Calculated properties

1. gas-phase dissociation TeMe(CF3)⁻ → TeMe + CF3⁻: ωB97M-V//ωB97X-D3(BJ) (remark: not checked against measurements) 0 K dissociation energy 0.87 eV
2. gas-phase dissociation Co(CO)(NO)(NCMe)⁻ → Co(CO)(NCMe) + NO⁻, NCMe: acetonitrile: ωB97M-V//ωB97X-D3(BJ) (remark: not checked against measurements; the double hybrid and the other functionals disagree; spin-contaminated; the ion is at best metastable) 0 K dissociation energy 1.62 eV
3. gas-phase dissociation Ti(NH2)(NMe2)2⁻ → Ti(NH2)(NMe2) + NMe2⁻: ωB97M-V//ωB97X-D3(BJ) (remark: not checked against measurements; a ground state's spin is unsure; a structure keeps a stray imaginary mode; the ion is at best metastable) 0 K dissociation energy 3.04 eV
4. the gas-phase dissociation In(C5Me5)Me⁺ → InMe⁺ + C5Me5: ωB97M-V//ωB97X-D3(BJ) (remark: not checked against measurements) 0 K dissociation energy 2.98 eV
5. gas-phase dissociation SeMe⁺ → Se + CH3⁺: ωB97M-V//ωB97X-D3(BJ) (remark: not checked against measurements) 0 K dissociation energy 3.58 eV
6. Y(OH)2⁻ + OH dissociation channel of gas-phase Y(OH)3⁻: ωB97M-V//ωB97X-D3(BJ) (remark: not checked against measurements; a structure keeps a stray imaginary mode) 0 K dissociation energy 4.81 eV
7. dissociation of MoCl2Br2⁻ into MoCl2Br and Br⁻ in the gas phase: ωB97M-V//ωB97X-D3(BJ) (remark: not checked against measurements) 0 K dissociation energy 2.41 eV
8. PtH⁺ formation from gaseous PtH2⁺ by neutral loss of H: ωB97M-V//ωB97X-D3(BJ) (remark: not checked against measurements; spin-contaminated) 0 K dissociation energy 3.11 eV